| crystal | symmetry | case | method | remark | result | expt. |
|---|---|---|---|---|---|---|
| Mg5HgS4Se2 | No. 156 | -1.5% biaxial strain in the (11-20) plane | LAK | - | onset of the high-absorption region (α ≥ 10/μm) 3.901 eV; optical reflectivity at a wavelength of 589 nm 16.37 %; refractive index at 589 nm 2.329; k at 589 nm 0.241; refractive index at 193 nm 2.961; k at 193 nm 1.202 | - |
| PbSnSeTe | No. 156 | - | r²SCAN+rVV10 | - | ρ_calc 5.968 g/cm^3; avg. NN distance r_NN 2.864 Å; lattice parameter a 4.095 Å; lattice parameter c 20.40 Å; average distance from the Pb site to its first coordination shell 3.051 Å | - |
| Ta6MoW4Fe | No. 44 | - | SevenNet-l3i5 (machine-learned potential) | - | lowest ω_opt(Γ) (< 0 if imaginary) 66.34 1/cm | - |
| gallium orthoniobate (GaNbO4) | No. 30 | - | GGA-PBEsol | - | lowest ω_opt(Γ) (< 0 if imaginary) 120.4 1/cm; ε_∞ (isotropic average) 5.567; static refractive index n(0) averaged over directions 2.360 | - |
| LaCoZn | No. 189 | - | SevenNet-0 (machine-learned potential) | - | lowest ω_opt(Γ) (< 0 if imaginary) 52.93 1/cm | - |
| Ta2WGe2 | No. 127 | +1.5% biaxial strain in the (001) plane | LDA (VWN) | - | DOS within ~0.2 eV of E_F 0.591 states/eV per atom | - |
| KTlC2O6 | No. 148 | - | MACE-MPA-0+D3(BJ) (machine-learned potential) | - | elastic modulus C44 18.26 GPa; Poisson's ratio from the Hill-averaged bulk and shear moduli 0.323; longitudinal sound speed in the polycrystalline material 4.108 km/s; polycrystalline transverse sound velocity 2.101 km/s; Θ_D (elastic) 289.9 K | - |
| CuGe4Se3Te2 | I4mm | at 2 GPa | r²SCAN+rVV10 | - | DOS within ~0.2 eV of E_F 0.360 states/eV per atom | - |
| tricalcium divanadate (Ca3V2O8) | No. 12 | - | DD-r²SCANH | - | theoretical minimum direct band gap 6.298 eV | Ca3V2O8 (R3c): optical gap 3.5 eV (fundamental absorption boundary, optical absorption) |
| EuNiPb3 | No. 107 | - | PET-OMat-S (machine-learned potential) | - | lowest ω_opt(Γ) (< 0 if imaginary) 40.40 1/cm | - |
| Ga2Al3AsSb4 | No. 8 | -2% uniaxial strain along [010] | mBJ | doubtful | electron band mass 0.19 m0 | - |
| VWS3Se | P3m1 | at 8 GPa | r²SCAN+D3(BJ) | - | ΔV/V -10.76 % | - |